Calculated properties

Within revPBE+D3(BJ), wurtzite-derived zinc silicon nitride is found to have a me* of 0.34 m₀.
Within r²SCAN, NaLiSn4As4 (P2/m) (-0.8% biaxial strain in the (001) plane) is found to have an a-axis length of 6.913 Å, a b-axis length of 3.966 Å, a lattice constant c of 9.266 Å, a ρ_calc of 5.404 g/cc, an avg. NN distance rNN of 2.731 Å and a shortest bond length from As to its first coordination sphere of 2.670 Å.
Within PET-OMAD-S (machine-learned potential), CaMg2Bi2 (P-3m1) (+1% biaxial strain in the (0001) plane) (remark: without LO-TO splitting) is found to have a highest phonon wavenumber at q = 0 (without LO–TO splitting) of 227 cm-1.
Within DFT-LDA, ScGe2SbS5 (P3m1) is found to have a harmonic average of the effective mass of holes over crystal directions of 1.086 m₀.
Within PET-OMat-S (machine-learned potential), GaAlAs2 (P3m1) is found to have an atomic volume of 23.7 Å³ per atom.
Within GGA-PBEsol, Nb4AsP3 (C2) (+3% uniaxial strain along [010], other dimensions held) is found to have an E_strained − E_unstrained of 10.97 meV/atom and a σ_uniaxial (tensile > 0) of 7.465 GPa.
In2AlB3N6 (P-6) was studied in PET-OMAD-S+D3(BJ) (machine-learned potential), where its atomic volume equals 12.3 Å³ per atom.
Within AM05, LiBiCl6 (R-3) is found to have an atomic volume of 24.5 Å³ per atom.
Within GGA-PBE, a freestanding sheet of cadmium chloride (+2% uniaxial strain in its plane, at right angles to a shortest lattice vector) is found to have a lowest zone-center optical phonon frequency (negative if imaginary) of 112.8 cm-1.
Within r²SCAN, LaAuAl3 (I4mm) (remark: without LO-TO splitting) is found to have a highest phonon wavenumber at q = 0 (without LO–TO splitting) of 343 cm-1.
Within r2SCAN+D3(BJ), SrZn2N2 (P2/m) (remark: doubtful: the average over energy may be far from the value at the Fermi level itself, and can even change the other way) is found to have a density of states within about 0.2 eV of the Fermi energy of 0.173 states/eV per atom.
CoPdSi2 (P2_1) was studied in DFT-LDA, where its density of states within about 0.2 eV of the Fermi energy equals 0.429 states/eV per atom.
Within GGA-PBE, SnGeSi2O8 (P1) is found to have an a-axis length of 5.146 Å, a b-axis length of 5.157 Å, a lattice constant c of 7.415 Å, a ρ_calc of 3.168 g/cc, an avg. NN distance rNN of 1.691 Å and a shortest bond length from Sn to its first coordination sphere of 1.955 Å.
SnSi4Ge5 (I-4) (+0.5% uniaxial strain along [001]) was studied in HSE06@PBE, where its theoretical minimum vertical band gap equals 1.716 eV.
Ba3Ru2MnO9 (P63/mmc) was studied in PBE+U, where its magnetization M equals 0.00 μB per atom.
Within PBE+D3(BJ), Mo3ReS8 (Pm) is found to have a formation enthalpy of -0.85 eV atom⁻¹.